DFT results

Ni4InSb (nickel indium antimonide) (P-6m2, No. 187), spin-orbit: if heavy by the bands' velocities (r²SCAN, with PBEsol's spin-orbit correction) => plasma energy in r2SCAN, with any correction for spin-orbit coupling 4.65 eV
Ti-Pt compound TiPt8 (I4/mmm, No. 139) by the bands' velocities (r²SCAN, with PBEsol's spin-orbit correction) => plasma energy in r2SCAN, with any correction for spin-orbit coupling 4.76 eV
KSn4Se8 (R-3m) by the bands' velocities (r²SCAN, with PBEsol's spin-orbit correction) => plasma energy in r2SCAN, with any correction for spin-orbit coupling 2.11 eV
Zr5CSb3 (P63/mcm, No. 193) by the bands' velocities (r²SCAN, with PBEsol's spin-orbit correction) => plasma energy in r2SCAN, with any correction for spin-orbit coupling 2.04 eV
Hf3CdN (hafnium cadmium nitride) (Cmcm, No. 63) by the bands' velocities (r²SCAN, with PBEsol's spin-orbit correction) => plasma energy in r2SCAN, with any correction for spin-orbit coupling 3.47 eV
TaPt (P4/mmm) by the bands' velocities (r²SCAN, with PBEsol's spin-orbit correction) => plasma energy in r2SCAN, with any correction for spin-orbit coupling 6.37 eV
Zr-Be-Tl compound Zr2Be2Tl (P4/mbm, No. 127), spin-orbit: if heavy by the bands' velocities (r²SCAN, with PBEsol's spin-orbit correction) => plasma energy in r2SCAN, with any correction for spin-orbit coupling 2.99 eV
Ta4MoC4 (tantalum molybdenum carbide) (I4/m, No. 87) by the bands' velocities (r²SCAN, with PBEsol's spin-orbit correction) => plasma energy in r2SCAN, with any correction for spin-orbit coupling 3.81 eV
Sc3PbC (scandium lead carbide) (Pm-3m, No. 221) by the bands' velocities (r²SCAN, with PBEsol's spin-orbit correction) => plasma energy in r2SCAN, with any correction for spin-orbit coupling 2.92 eV
Y4ThN4 (yttrium thorium nitride) (I4/m, No. 87) by the bands' velocities (r²SCAN, with PBEsol's spin-orbit correction) => plasma energy in r2SCAN, with any correction for spin-orbit coupling 3.48 eV
CaLuHg6 (P-6m2) by the bands' velocities (r²SCAN, with PBEsol's spin-orbit correction) => plasma energy in r2SCAN, with any correction for spin-orbit coupling 5.21 eV
ordered Ta0.5Nb0.5 (Pm-3m, No. 221), spin-orbit: if heavy by the bands' velocities (r²SCAN, with PBEsol's spin-orbit correction) => plasma energy in r2SCAN, with any correction for spin-orbit coupling 8.78 eV
Hf-Sn compound Hf3Sn (I4/mmm, No. 139) by the bands' velocities (r²SCAN, with PBEsol's spin-orbit correction) => plasma energy in r2SCAN, with any correction for spin-orbit coupling 3.77 eV
InSnTe2 (indium tin telluride) (R-3m, No. 166) by the bands' velocities (r²SCAN, with PBEsol's spin-orbit correction) => plasma energy in r2SCAN, with any correction for spin-orbit coupling 4.60 eV
Hf2AlN MAX phase (P63/mmc, No. 194) by the bands' velocities (r²SCAN, with PBEsol's spin-orbit correction) => plasma energy in r2SCAN, with any correction for spin-orbit coupling 4.26 eV
Ta-W compound Ta2W5 (I4/mmm, No. 139), spin-orbit: if heavy by the bands' velocities (r²SCAN, with PBEsol's spin-orbit correction) => plasma energy in r2SCAN, with any correction for spin-orbit coupling 6.19 eV